Computed values

Calculations on orthorhombic Ta3VO10 (space group Amm2, no. 38) with GGA-PBEsol (remark: doubtful) yield a hole mass (harmonic mean over directions) of 4.298 m_e.
Calculations on monoclinic LuScTa2Se8 (space group Cm, no. 8) (-1.5% biaxial strain in the (010) plane) with GGA-PBE yield a hole mass (harmonic mean over directions) of 0.457 m_e, an energy relative to the unstrained cell of 3.086 meV/atom and a mean in-plane stress, positive in tension of -1.181 GPa.
With GGA-PBEsol, we obtain for Cu6Hg3As4S12 (space group R3) (-3% uniaxial strain along [0001], other dimensions held) a hole mass (harmonic mean over directions) of 0.231 m_e and a uniaxial stress, positive in tension of -3.373 GPa.
With optB88-vdW, we obtain for orthorhombic ordered W0.5Mo0.5S2 (space group Pmma, no. 51) a hole mass (harmonic mean over directions) of 0.749 m_e.
Calculations on H4ScNF4 (space group I4/mcm) (at 6 GPa) with PBE+D3(BJ) (remark: doubtful) yield a hole mass (harmonic mean over directions) of 1.433 m_e.
Calculations on rhombohedral InAlGa2O6 (space group R3, no. 146) (+2% uniaxial strain along [1-100]) with GGA-PBE (remark: doubtful) yield a hole mass (harmonic mean over directions) of 2.190 m_e.
Calculations on Bi2Sb2Se3Te3 (space group R3m) (-1% uniaxial strain along [1-100]) with PBE+D3(BJ) (remark: doubtful: the gap is so narrow that the bands may be inverted) yield a hole mass (harmonic mean over directions) of 0.173 m_e.
With optB88-vdW, we obtain for CaSnO2 (space group P4mm) a hole mass (harmonic mean over directions) of 1.238 m_e.
With GGA-PBE, we obtain for tetragonal TiWO5 (space group I4mm, no. 107) (remark: doubtful) a hole mass (harmonic mean over directions) of 1.470 m_e.
Calculations on orthorhombic HfZrSi2O8 (space group Pmm2, no. 25) with PBE+D3(BJ) yield a hole mass (harmonic mean over directions) of 2.843 m_e.
Calculations on monoclinic NaCu7O4 (space group C2/m, no. 12) with PBE+D3(BJ) (remark: doubtful) yield a hole mass (harmonic mean over directions) of 0.968 m_e.
With DFT-LDA, we obtain for tetragonal YScGaN3 (space group I4mm, no. 107) (remark: doubtful) a hole mass (harmonic mean over directions) of 0.388 m_e.
With r²SCAN, we obtain for orthorhombic Pb2HfTiO6 (space group Pmm2, no. 25) (remark: doubtful) a hole mass (harmonic mean over directions) of 0.563 m_e.
With GLLB-SC, we obtain for TiRuO3 (space group R3c) (at 5 GPa) a hole mass (harmonic mean over directions) of 1.257 m_e.
Calculations on GaBNP (space group P-6m2) (-1% biaxial strain in the (0001) plane) with DFT-LDA yield a hole mass (harmonic mean over directions) of 0.195 m_e, an energy relative to the unstrained cell of 6.032 meV/atom and a mean in-plane stress, positive in tension of -6.223 GPa.
Calculations on Sr3ZrSn2O9 (space group Cmmm) with GGA-PBE (remark: doubtful) yield a hole mass (harmonic mean over directions) of 1.173 m_e.
With rev-vdW-DF2, we obtain for hexagonal GaB3N2P2 (space group P-6m2, no. 187) a hole mass (harmonic mean over directions) of 0.207 m_e.
Calculations on trigonal TiSnS4 (space group P-3m1, no. 164) (+1.6% biaxial strain in the (0001) plane) with PBE+D3(BJ) (remark: doubtful: the gap is so narrow that the bands may be inverted) yield a hole mass (harmonic mean over directions) of 0.616 m_e.
Calculations on tetragonal RbLaAu4O8 (space group I-4, no. 82) (-2.4% biaxial strain in the (001) plane) with WC (remark: doubtful) yield a hole mass (harmonic mean over directions) of 3.836 m_e.
Calculations on a sheet of SnSSe (+2.4% uniaxial strain along a shortest lattice vector, other dimensions held) with GGA-PBEsol yield a hole mass (harmonic mean over directions) of 0.357 m_e, an energy relative to the unstrained cell of 4.545 meV/atom and a uniaxial stress, positive in tension of 1.498 N/m.
With RPBE, we obtain for rhombohedral ordered Mg0.5Zn0.5O (space group R-3m, no. 166) (+2% biaxial strain in the (0001) plane) a hole mass (harmonic mean over directions) of 1.296 m_e, an energy relative to the unstrained cell of 7.988 meV/atom and a mean in-plane stress, positive in tension of 6.167 GPa.
Calculations on hexagonal TiSiC2 (space group P63mc, no. 186) (-4.5% uniaxial strain along [1-100], other dimensions held) with GGA-PBE yield a hole mass (harmonic mean over directions) of 0.455 m_e, an energy relative to the unstrained cell of 26.33 meV/atom and a uniaxial stress, positive in tension of -16.13 GPa.
With revPBE+D3(BJ), we obtain for hexagonal Li3Cl2Br (space group P-6m2, no. 187) a hole mass (harmonic mean over directions) of 0.783 m_e.
With GGA-PBEsol, we obtain for rhombohedral ZnCdGeSiO6 (space group R3, no. 146) (+3% uniaxial strain along [0001], other dimensions held) (remark: doubtful) a hole mass (harmonic mean over directions) of 2.247 m_e.